DFT results

HSE06 gives the Mg$_{\mathrm{Si}}$–P$_{\mathrm{C}}$ complex in 4H-SiC (4H polytype, charge +1, spin 1, on the quasi-cubic site of C and the quasi-cubic site of Si, about Cs symmetry, nucleus: Si with 4 C at 1.86 to 1.92 Å, 1.89 Å from the atom with the most spin, mean of 2 alike) (remark: the isotropic part lacks core polarization) a ²⁹Si Fermi contact term of 12.6 MHz and a ²⁹Si dipolar hyperfine coupling T (A∥ = a$_{iso}$ + 2T) of -0.98 MHz.